dehydrated a-SiO2 (strained, exposed Si sites, 1.4 free OH nm⁻²), surface O atom (bonded to Si, and to Si of the adsorbate; 0.9 Å below the adsorbate-free surface's top heavy atom) beside reacted SiH3(NiPr2) (split into C6H16NSi (on O) and H (on Si)), surface coverage 0.69 nm⁻²
functional: HSE06 ΔSCF on r²SCAN+rVV10 geometries
remark: its lab check passed, but had no case like this; one small patch, and a learned potential made the glass; the surface is metastable, as it has a lower form; other products may be lower
core-level O 1s binding energy (from the vacuum level of the adsorbate-free surface, calibrated to one measured line): 537.46 eV
core-level O 1s binding-energy shift (relative to the substrate's own line): -0.70 eV

amorphous Al2O3 surface with OH at an areal density of 7.2 nm⁻², surface O atom (bonded to H and Al, and to Mg of the adsorbate; 0.2 Å below the adsorbate-free surface's top heavy atom) beside intact adsorbed MgCp2, surface coverage 0.90 nm⁻²
functional: r²SCAN ΔSCF on r²SCAN+rVV10 geometries
remark: its lab check passed, but had no case like this; one small patch, and a learned potential made the glass; the surface is metastable, as it has a lower form; partly dissociated, with a bond stretched by over 18%; a bond of the surface opens
core-level O 1s binding energy (from the vacuum level of the adsorbate-free surface, calibrated to one measured line): 536.82 eV
core-level O 1s binding-energy shift (relative to the substrate's own line): 0.79 eV
initial-state part of the O 1s shift (relative to the substrate's own line): 0.15 eV
final-state (screening) part of the O 1s shift (relative to the substrate's own line): 0.64 eV